Computed values

1. Ni at the symmetric [1-100] tilt grain boundary with (11-23) boundary plane in hcp Ru, one solute atom per 0.83 nm²: DFT-r2SCAN (remark: not checked against measurements; the host has moments that may be an artifact) free-surface segregation energy from a substitutional site in bulk Ru (negative if bound) (solute left where the cleavage finds it) -0.80 eV
2. SiCl3 adsorbed on Si-terminated Mo3Si(110) precovered with 11.8 O per nm², 1.35 nm² cell: RPBE//rev-vdW-DF2 (remark: the same calculation in rev-vdW-DF2 missed its lab check on clean surfaces; the surface itself rearranges; the layer has a lower arrangement that the search missed) formation energy (against HCl(g), SiH4(g) and H2(g)) -1.70 eV
3. fluorine-passivated β-Ga2O3(010) with 11.6 fluorine atoms per nm², ligand transfer F* + SiBr4 → Br* + SiFBr3, which hands Br to a top Ga atom (originally bonded to 3 F and 2 O), 1.37 nm² cell: ωB97M-V//r²SCAN+rVV10 (remark: r2SCAN+rVV10 missed its lab check on barriers; the saddle covers only part of the step; the surface is metastable, as it has a lower form) transition-state energy (relative to the separated reactants) -0.13 eV
4. wurtzite GaN in P63mc, interstitial Ag, charge +2, spin 1/2, about Cs symmetry, nucleus: Ga with 4 N at 1.90 to 1.95 Å, 1.9 Å from the atom with the most spin: DD-PBE0 on HSE06 geometries quadrupole coupling eQVzz/h of ⁶⁹Ga 17.3 MHz, net spin on the atom (in its Voronoi cell) -0.005 electrons